First-principles data

Si dangling bond (backed by three O) with added F near the interface of SiO2 on Si(001) under 1.5% biaxial tension, at a depth of 3.6 Å in amorphous SiO2 from interface 2 by r2SCAN (remark: one site in one model; the site was built around H, so may be tight; a lower structure may be missing; not checked against measurements) -> F dissociation energy to an interstitial site 5.2 Å into a-SiO2, EF at the Si VBM (positive if bound) 3.75 eV, binding energy of F referenced to interstitial F (5.2 Å into the amorphous SiO2), Fermi energy at mid-gap of Si, positive = bound 3.50 eV, F binding energy (positive if bound) relative to interstitial F 5.2 Å into amorphous SiO2, Fermi level at the CBM of Si 3.25 eV